- Si(110) surface with all other sites capped by H, band of the Si-H stretch of SiH bonded to three Si (2 modes per cell) at the reacting site before the step Si2H5* → SiH* + SiH4(g) (at two bonded surface atoms (Si-Si2H5 and Si-H)), simulation cell of 1.3 nm²: r²SCAN+rVV10 harmonic wavenumber (intensity-weighted mean) 2162 cm-1, anharmonic wavenumber (Morse estimate) 2083 cm-1, harmonic wavenumber with D in place of H 1554 cm-1
- SiO2(101) (α-cristobalite, 4.9 single silanols/nm²), band of the bend of OH bonded to Si (the lower in wavenumber of 2 such; 3 modes per cell) at the reacting site after the step O-H* + SiPh(OMe)3 → O-SiPh(OMe)2* + MeOH, simulation cell of 1.6 nm²: r²SCAN+rVV10 (remark: such values missed their lab check in r2SCAN+rVV10; the product may have lower forms) harmonic wavenumber (intensity-weighted mean) 916 cm-1, harmonic wavenumber with D in place of H 677 cm-1